DFT results

Task: estimate the r2SCAN molecular dynamics result for the recoil ejection of F from the surface of GaN(10-10) terminated by one F per surface Ga atom and one H per surface N atom (kick along the outward normal to the F atom, which has 1 F-Ga bond to the surface and is outermost, 0.99 nm² cell at 0 K, one trajectory after a recoil of 6.153 eV).
Answer: magnetic moment within the F's atomic spheres (at 7.09 fs) 0.00 μB, magnetic moment within the F's atomic spheres (at 15.47 fs) 0.00 μB, magnetic moment within the F's atomic spheres (at 24.47 fs) 0.00 μB, magnetic moment within the F's atomic spheres (at 37.97 fs) 0.48 μB, magnetic moment within the F's atomic spheres (at 52.97 fs) 0.59 μB and magnetic moment within the F's atomic spheres (at 69.47 fs) 0.64 μB

Q: What does r2SCAN molecular dynamics give for the recoil ejection of F from the surface of H/Si0.5Ge0.5(100)-(2×1) (1 H per dimer atom) + HF (3.3 nm⁻²) (kick along the outward normal to the F atom, which has 1 F-Si bond to the surface and is outermost, 1.22 nm² cell at 0 K, one trajectory after a recoil of 8.195 eV)?
A: The magnetic moment within the F's atomic spheres (at 76.06 fs) is 0.55 μB.

Q: What does r2SCAN molecular dynamics give for the recoil ejection of F from the surface of reconstructed amorphous SiO2 with free OH after addition of HF at 0.7 per nm² (kick along the outward normal to the F atom, which has 1 F-Si bond to the surface and is outermost, 1.45 nm² cell at 0 K, one trajectory after a recoil of 8.694 eV) (remark: a learned potential made the glass)?
A: The magnetic moment within the F's atomic spheres (at 5.97 fs) is 0.00 μB, the magnetic moment within the F's atomic spheres (at 13.03 fs) is 0.00 μB, the magnetic moment within the F's atomic spheres (at 21.64 fs) is 0.33 μB, the magnetic moment within the F's atomic spheres (at 30.64 fs) is 0.51 μB, the magnetic moment within the F's atomic spheres (at 42.64 fs) is 0.57 μB and the magnetic moment within the F's atomic spheres (at 54.64 fs) is 0.55 μB.

Q: What does r2SCAN molecular dynamics give for the recoil ejection of F from the surface of AlN(0001), with NH2 on three in four of the top Al atoms and NH3 on the rest, then modified (NH2 replaced by F: 1.0 per nm²) (kick along the outward normal to the F atom, which has 1 F-Al bond to the surface and lies 0.80 Å below the highest atom, 1.00 nm² cell at 0 K, one trajectory after a recoil of 9.106 eV)?
A: The magnetic moment within the F's atomic spheres (at 5.73 fs) is 0.00 μB, the magnetic moment within the F's atomic spheres (at 11.92 fs) is 0.00 μB, the magnetic moment within the F's atomic spheres (at 17.45 fs) is 0.00 μB, the magnetic moment within the F's atomic spheres (at 24.54 fs) is 0.00 μB, the magnetic moment within the F's atomic spheres (at 30.85 fs) is 0.00 μB and the magnetic moment within the F's atomic spheres (at 38.91 fs) is 0.00 μB.